Simulation summary

r2SCAN+rVV10 shifted to the HSE06 gap gives monoclinic C5H9Br3O2 in P21/m a principal refractive index at 589 nm (4° from a) of 1.64, a n (λ = 589 nm, E nearly ⊥ ab) of 1.78 and a refractive index n_b at 589 nm of 1.79. r2SCAN+rVV10 shifted to the HSE06 gap predicts that triclinic HgSeCl in P-1 has a RI at 589 nm (vibration direction 39° from b) of 2.35, a principal refractive index at 589 nm (47° from a) of 2.80 and a principal refractive index at 589 nm (44° from a) of 2.94. r2SCAN+rVV10 shifted to the HSE06 gap gives rhombohedral CsYBe2Br8 in R-3 a real part of the refractive index at 589 nm with the electric field perpendicular to c of 1.88 and a n_c(589 nm) of 1.89. r2SCAN+U+rVV10 shifted to the HSE06 gap gives monoclinic C4H12CoO9 in Cc a principal refractive index at 589 nm (39° from a) of 1.58, a refractive index n_b at 589 nm of 1.68 and a 589 nm refractive index for polarization 33° off the c-axis of 1.71. r2SCAN+U shifted to the HSE06 gap gives triclinic Li7Ti5O12 in P1 an index of refraction at 589 nm for light polarized perpendicular to the ab-plane of 2.09, a n (E ∥ a, λ = 589 nm) of 3.24 and a refractive index n for 589 nm light polarised nearly perpendicular to (010) of 3.28. r2SCAN+rVV10 shifted to the HSE06 gap predicts that β-ZrNBr has a real part of the refractive index at 589 nm with the electric field perpendicular to c of 2.52 and a n_c(589 nm) of 2.44. r2SCAN+U shifted to the HSE06 gap predicts that triclinic Mg2FeO3 in P-1 has a n (λ = 589 nm, E nearly ⊥ ab) of 1.87, a principal refractive index at 589 nm (42° from a) of 1.89 and a RI at 589 nm (vibration direction 43° from b) of 1.92. r2SCAN shifted to the HSE06 gap predicts that K2CdSi in Cmcm has a n (E ∥ a, λ = 589 nm) of 3.41, a refractive index n_b at 589 nm of 4.64 and a n_c(589 nm) of 4.80.